| formula | space group | method | remark | E_f [eV atom⁻¹] |
|---|---|---|---|---|
| Ga4PAs3 | I-42m | WC | - | -0.34 |
| trigonal SnGe7 | P3m1 | HSE06 | doubtful: it includes the strain energy of another functional's geometry | 0.05 |
| orthorhombic Al3BP4 | Pmm2 | PBEsol | - | -0.40 |
| tetragonal ZrTiClF5 | I4mm | SevenNet-l3i5 (machine-learned potential) | not the ground state | -3.09 |
| orthorhombic CsMgAgSe2 | Cmme | LDA | - | -0.92 |
| trigonal Cd3ZnSTe3 | P3m1 | BEEF-vdW | - | -0.48 |
| rhombohedral Pt3Te2 | R32 | MS-B86bl | - | -0.29 |
| LaInTe | P4/nmm | HSE06 | - | -1.14 |